DFT results

Compound	Symmetry	Case	Theory	Remark	Result
cubic perovskite strontium titanate	-	La-for-Sr substitution ($\mathrm{La_{Sr}}$)	DD-RSH-CAM	this method missed its lab check on levels	zero-phonon line for hole capture in charge state 0 3.96 eV; Franck–Condon relaxation energy on hole trapping by the 0 charge state 0.82 eV; mean phonon energy ħω for hole capture at q = 0 96 meV; classical hole capture barrier from the configuration coordinate diagram (initial charge 0) 3.00 eV; emission maximum assuming radiative hole capture by a center of charge 0 3.14 eV; emission FWHM at 300 K for hole capture in charge state 0 0.68 eV
Mo(C$_{6}$H$_{6}$)$_{2}$/Mo(111)	-	-	rev-vdW-DF2	this method missed its lab check	adsorption energy, with more negative values meaning stronger binding -1.44 eV; formation energy relative to Mo(s), CH$_{4}$(g) and H$_{2}$(g) 12.78 eV
gas-phase ion-pair formation e⁻ + SiH3(NEtMe) → SiH2(NEtMe)⁺ + H⁻ + e⁻	-	-	B2GP-PLYP-D3(BJ)//ωB97X-D3(BJ)	not checked against measurements	thermodynamic threshold (T = 0 K) 9.31 eV
IGZO	P2/m, monoclinic	Al–O complex ($\mathrm{Al_{Ga}}$–$\mathrm{O_{i}}$), q = 0 defect on the O lattice site whose nearest neighbours are 1 Ga (1.94 Å) and 3 In (2.21–2.23 Å), Ga/Zn row-ordered structure	r²SCAN	such values missed their lab check	initial-state O 1s core-level binding energy shift relative to the pristine crystal for an atom 3.9 Å from the defect center 0.16 eV; O 1s core-electron binding energy shift ΔCEBE referenced to defect-free bulk (initial-state model, mean of 2 atoms at a distance of 4.2 Å from the defect centre) -0.20 eV; initial-state O 1s core-level binding energy shift relative to the pristine crystal for an atom 4.4 Å from the defect center -0.17 eV
In-Ga-Zn oxide (amorphous, 5:1:3 metal atomic ratio)	-	O atom (bonded to 1 In, 2 Ga and 1 Zn; 2.84 Å from the defect) at an O vacancy holding one H (charge -1; as H on metal; the missing O was bonded to 1 Ga and 2 Zn; nearest metals Zn at 2.0 Å, Zn at 2.0 Å, Ga at 2.1 Å, In at 2.6 Å and Ga at 3.3 Å)	r²SCAN	such values missed their lab check; a learned potential made the glass; metals trap two of the electrons, and in HSE06 such forms are almost never as stable as charge +1	¹⁷O QCC (C_Q) 3.24 MHz; EFG asymmetry parameter η 0.87
gaseous ZnCl2(OH2)	-	name: aquadichlorozinc	r²SCAN-D4//ωB97X-D3(BJ)	not checked against measurements	vertical IE 10.33 eV; IP_ad 10.18 eV; EA (vertical) 0.26 eV; EA (adiabatic, anion made up of loosely associated fragments) 1.10 eV; negative-ion vertical detachment energy (ion made up of loosely held fragments) 2.98 eV
an isolated pair of neutral Be and La atoms	-	lowest electronic state found, relative to the separate atoms	scalar-relativistic Hartree-Fock	not checked against measurements	potential energy of interaction with the atoms 0.125 Å apart 10293.1 eV; potential energy of interaction with the atoms 0.15 Å apart 7510.9 eV; potential energy of interaction with the atoms 0.2 Å apart 4376.5 eV; potential energy of interaction with the atoms 0.25 Å apart 2726.2 eV; potential energy of interaction with the atoms 0.3 Å apart 1800.1 eV; potential energy of interaction with the atoms 0.35 Å apart 1255.2 eV
one Co atom on free-standing pristine monolayer 1H-WSe2	-	where it lands, in a periodic sheet of 81 atoms	r²SCAN+rVV10	-	highest occupied molecular orbital (HOMO) energy with respect to the vacuum on the atom's side of the sheet -4.41 eV; lowest unoccupied molecular orbital (LUMO) energy with respect to the vacuum on the atom's side of the sheet -3.69 eV
Al2O3	R-3c	corundum-type structure, in biaxial tension in (11-20), equal strains in the plane, free along its normal	r²SCAN	past the first instability in r2SCAN	ρv² of the softest acoustic branch as q → 0 (ε$_{biaxial}$ = 10%) -347.3 GPa
clean (001) face of TiSi$_{2}$ in the C54 structure	-	C atom (bonded to O, and to 2 Si and Ti of the surface) of intact adsorbed CO, θ = 0.64 nm⁻²	r²SCAN on r²SCAN+rVV10 geometries	the thin slab distorts; the surface is metastable, as it has a lower form	ground-state q$_{Bader}$(C) -0.81 e; q$_{Bader}$(C) with the core hole (hole charge included) -1.14 e; core-hole-induced increase in the adsorbate's Bader electron count (overestimates CT) 0.89
Nb1 Rh1	P4/mmm, tetragonal	after r2SCAN structural relaxation	HSE06 + Boltzmann transport with a constant relaxation time	the same calculation in r2SCAN missed its lab check on Hall coefficients for a constant mean free path; the lattice has imaginary phonons at 295 K in one or more functionals	ordinary R$_{H}$ (B ∥ a, B → 0, 295 K) 1.38 ×10⁻¹⁰ m³/C; low-field ordinary Hall coefficient R$_{H}$ at 295 K for B ∥ c 1.00 ×10⁻¹⁰ m³/C; orientationally averaged weak-field ordinary Hall coefficient at 295 K 1.25 ×10⁻¹⁰ m³/C
RhAl	Pm-3m	randomly placed interstitial H atoms, 2.8 per 100 lattice sites, atoms at rest, averaged over directions	PBEsol + Kubo-Greenwood	not checked against measurements	ρ$_{res}$ 14.7 μΩ·cm; ratio of residual resistivity ρ$_{0}$ to defect content 5.2 μΩ cm per % of sites
Ni substituting for W at the Σ9 (114)[1-10] symmetric tilt grain boundary in bcc W	-	coverage of 1 Ni per 0.21 nm² of grain boundary, strained in tension perpendicular to the boundary at 0 K without Poisson contraction, 34-site bicrystal supercell with a smallest lateral dimension of 4.5 Å and boundaries separated by 13 Å	RPBE	not checked against measurements; usually a few % past an instability	theoretical strength σ$_{th}$ (maximum normal stress in tension) 26.5 GPa
interstitial H in amorphous Ga-Zn oxide (Ga:Zn = 1:1)	-	162-atom sample no. 4, Fermi level at the conduction band minimum, against ½H2	HSE	a learned potential made the glass; not checked against measurements	formation energy at the most stable site in charge state +1 -0.37 eV; E$_{form}$ at the most stable site (q = -1, hydride only for q = -1) 0.13 eV
decomposition of Si$_{2}$H$_{6}$* to SiH$_{3}$SiH$_{2}$* and H* on the Sc/Si-terminated (010) surface of ScSi indexed with c < a < b	-	-	rev-vdW-DF2	-	r(Si···H) of the scissile bond in the transition structure 2.04 Å; magnitude of the TS imaginary frequency with the slab atoms held fixed 324 1/cm; net QTAIM charge on the adsorbate in the transition state -1.28 e; ZPE correction to the forward barrier -0.06 eV
the reaction Al(N(CH3)2)* → Al* + N(CH3)2* on Al-terminated θ-CuAl2(001)	-	-	harmonic transition-state theory on RPBE//rev-vdW-DF2	-	base-10 logarithm of the forward reaction rate constant in s⁻¹ at 200 °C 8.3; base-10 logarithm of the forward reaction rate constant in s⁻¹ at 300 °C 9.2; base-10 logarithm of the forward reaction rate constant in s⁻¹ at 400 °C 9.8; base-10 logarithm of the per-site reverse rate constant in s⁻¹ at 300 °C and unit coverages 8.2